Calculations on an ordered alloy with Ca on 1 of 16 Mo sites in Mo (Im-3m) (neutral Mo15Ca cell of symmetry Pm-3m, in tension along [100], other stresses relaxed) with DFT-r2SCAN yield a d(Mo–Mo) (most elongated Mo–Mo bond, tensile strain ε = 0%) of 3.238 angstrom, a d(Mo–Mo) (most elongated Mo–Mo bond, tensile strain ε = 1%) of 3.275 angstrom, a d(Mo–Mo) (most elongated Mo–Mo bond, tensile strain ε = 2.5%) of 3.332 angstrom, a d(Mo–Mo) (most elongated Mo–Mo bond, tensile strain ε = 5%) of 3.429 angstrom, a d(Mo–Mo) (most elongated Mo–Mo bond, tensile strain ε = 7.5%) of 3.530 angstrom and a d(Mo–Mo) (most elongated Mo–Mo bond, tensile strain ε = 10%) of 3.635 angstrom.